DFT results

PBEsol0 gives InGa₄BAs₆ (space group Pm, #6) an E_onset (α = 10 μm⁻¹) of 2.911 eV, a reflectance at 589 nm of 30.02 %, a real part of the complex refractive index at 589 nm of 3.423, an optical constant k at λ = 589 nm of 0.062, a real part of the complex refractive index at 193 nm of 2.253 and an optical constant k at λ = 193 nm of 3.137.
r²SCAN gives BaSrLa2Ti4O12 (space group I4/mmm) a density of states within about 0.4 eV of the Fermi energy of 0.277 states/eV per atom and a formation energy referenced to the P4/mmm phases of BaLaTi₂O₆ and SrLaTi₂O₆ of 1.823 meV/atom.